| Crystal | Symmetry | System | Method | Remark | Result |
|---|---|---|---|---|---|
| (110) surface of tungsten, initially bare, with 10.6 oxygen atoms added per square nanometer | - | recoil ejection of W from the surface, kick along the outward normal to the W atom, which has 10 W-W and 3 W-O bonds to the surface and lies 1.16 Å below the highest atom, 0.85 nm² cell at 0 K, one trajectory after a recoil of 17.97 eV | r2SCAN molecular dynamics | - | force pulling the W back (at 107.4 fs) 3.12 eV/Å; force pulling the W back (at 132.34 fs) 2.30 eV/Å; force pulling the W back (at 164.15 fs) 0.83 eV/Å; force pulling the W back (at 198.2 fs) 0.38 eV/Å; force pulling the W back (at 233.77 fs) 0.17 eV/Å |
| clean monoclinic HfO2(-111) slab | - | O atom (bonded to C, and to Hf of the surface; O-C 1.19 Å, O-surface Hf 2.32 Å) of intact adsorbed CoCp(CO)2, coverage 0.76 per nm² | HSE06 ΔSCF on r2SCAN+rVV10 geometries | its lab check passed, but had no case like this | core-level O 1s binding energy (from the vacuum level of the adsorbate-free surface, calibrated to one measured line) 538.17 eV; core-level O 1s binding-energy shift (relative to the substrate's own line) 2.69 eV |
| anatase (TiO2) | - | nitrogen-fluorine pair (NO–FO), charge +1, spin 1/2, about Cs symmetry, nucleus: O with 3 Ti at 1.81 to 2.06 Å, 2.55 Å from the atom with the most spin | HSE06 | this charge is never the stable one | principal ¹⁷O hyperfine value (smallest in size) -0.82 MHz; principal ¹⁷O hyperfine value (middle in size) 0.99 MHz; principal ¹⁷O hyperfine value (largest in size) -4.60 MHz; core-polarization part of the isotropic ¹⁷O hyperfine coupling 1.69 MHz |
| AlN | - | vacancy-magnesium pair (VAl–MgAl), net spin 2 μB at charge -2 and 1 μB at charge -3 | HSE06 | the pair isn't bound at some charges; from an extrapolated curve; such barriers missed their lab check, and real ones can be far lower | classical capture barrier from the configuration-coordinate curves (electron capture at charge -2) 1.16 eV |
| isolated Co adatom on a 1T-ZrS2 monolayer | - | - | PBEsol | the same calculation in r2SCAN+rVV10 missed its lab check on metal adatoms | adsorption energy from the free atom (negative if bound) -5.167 eV |
| lone iron adatom on monolayer WS2 | - | unreacted with the surface | HSE06+D3(BJ)//r2SCAN+rVV10 | the same calculation in r2SCAN+rVV10 missed its lab check | binding energy against the free atom (positive if bound) 0.78 eV |
| cleavage of SiCl4* into SiCl3* + Cl* on a δ-Ni2Si(100) slab (cell axes b < a < c) terminated by Ni and pre-covered by 15.3 Si per nm² | - | 1.05 nm² cell | RPBE//rev-vdW-DF2 | not checked against measurements | reaction energy (each species adsorbed separately) -0.53 eV |
| ZrSi2 | Cmcm | Na dissolved, rich limits set by the pure elements or spontaneous vacancies, ignoring other compounds | PBEsol on r2SCAN geometries | not checked against measurements | equilibrium activation energy of diffusion as an interstitial, from its most stable site (Zr-rich) 4.62 eV; equilibrium activation energy of diffusion as an interstitial, from its most stable site (Si-rich) 4.30 eV |